## Zn3Cd2In2S8 (F222), -3.6% biaxial strain in the (001) plane, other dimensions held
DFT-PBEsol results
E_strain: 23.37 meV per atom
⟨σ∥⟩ (tension positive): -4.998 GPa